Simulation summary

With DFT-PBEsol, we obtain for a (1 1 0) slab of Mg5Hf3 (space group No. 123) (thickness t = 4.4 Å) a surface energy of 1.17 J/m².
With DFT-r2SCAN, we obtain for PoSe3 (space group No. 229) a density of 7.125 g/cm³, a mean distance to the nearest neighbour of 2.962 Å, a lattice constant a of 5.924 Å, a mean distance from Po to its 6 nearest neighbours of 2.962 Å and a mean distance from Se to its 6 nearest neighbours of 2.962 Å.
Calculations on a (0 1 0) slab of MnCoB2 (space group No. 26) (thickness t = 11.9 Å) with DFT-r2SCAN yield a mean distance to the nearest neighbour of 1.929 Å, a distance between the film's outermost nuclei of 10.98 Å and a shortest distance between two atoms of 1.624 Å.
With DFT-HSE06, we obtain for the neutral point defect O_{i} in RbCrO3Cl (space group No. 14) (supercell of 24 atoms) a calculated widest gap near the Fermi level of 3.838 eV and a calculated gap between filled and empty levels of 3.838 eV.
With DFT-PBEsol, we obtain for a (100) thin film of Na3CrO4 (approximately 10 Å thick, indexed in the ordered unit cell, with S on the outermost O sites) a density of states within about 0.2 eV of the Fermi level of 0.533 states/eV per atom, a spin polarisation near the Fermi level of 100 % and a largest spin moment on one atom of 0.860 μB.
With DFT-PBEsol, we obtain for a (0001) slab of MgMn2F6 (space group No. 148) (thickness t = 20.3 Å) a largest spin moment on one atom of 4.325 μB.
With r²SCAN+rVV10, we obtain for the point defect Ag_{Pd} in PdAu4Al (space group No. 38) (1 out of 6) a density of states within about 0.4 eV of the Fermi level of 0.319 states/eV per atom.
Calculations on Sc2HfZn6 (space group No. 191) with optB88-vdW yield a density of states within about 0.2 eV of the Fermi level of 0.740 states/eV per atom.
With DFT-PBEsol, we obtain for a (1 1 0) slab of BaSrCrO4 (space group No. 11) (thickness t = 8.0 Å) an electron affinity of 1.55 eV.
Calculations on the neutral point defect Vac_{Al} in Al2Se3 (space group No. 109) (supercell of 30 atoms) with DFT (LDA) (remark: doubtful) yield a net spin moment of the cell of 0.319 μB and a largest spin moment on one atom of 0.087 μB.
With revTPSS, we obtain for a (1 1 0) slab of SrPo (space group No. 225) (thickness t = 11.9 Å) an electron affinity of 2.71 eV.
With DFT-HSE06, we obtain for Mg2Pb2SnS5 (space group No. 12) a calculated widest gap near the Fermi level of 0.421 eV and a calculated gap between filled and empty levels of 0.421 eV.
With DFT-PBEsol, we obtain for TiAuZn2 (space group No. 123) a lattice constant a of 3.902 Å, a lattice constant c of 4.004 Å, a density of 10.23 g/cm³, a mean distance to the nearest neighbour of 2.759 Å and a mean distance from Au to its 12 nearest neighbours of 2.784 Å.
With DFT-r2SCAN, we obtain for ZrCuGe (space group No. 129) a formation energy of -0.65 eV per atom.
Calculations on AuGaSe2 (space group Pna21) with PET-OMAD-S+D3(BJ) (machine-learned potential) yield a volume of 22.7 Å³ per atom.
With HISS+SOC, we obtain for a (0 1 0) slab of SnGeBi2Se5 (space group No. 8) (thickness t = 5.8 Å) an ionization energy of 5.30 eV.